DFT results

According to transition-state theory on HSE06-D3(BJ)//r2SCAN+rVV10, the reaction [C4H7O2]* + HfCl4 → Cl* + [C4H7O2]HfCl3 at a full inhibitor layer of butanoic acid (bound by nPrCOOH + OH* → C4H7O2* + H2O; 3.4 per nm²) on non-crystalline SiO$_2$ with 4.1 surface OH groups per square nanometer (lateral cell area 1.45 nm², under 10 Pa of gas) (remark: not checked against measurements; an unconfirmed saddle; one patch of a glass that a learned potential made; the separated products may be too high; the slab has a lower form; with estimated vibrations) has a log10 of the net rate per site in s⁻¹, ignoring competing reactions (150 °C) of -6.0, a log10 of the net rate per site in s⁻¹, ignoring competing reactions (250 °C) of -2.4 and a log10 of the net rate per site in s⁻¹, ignoring competing reactions (350 °C) of -0.5.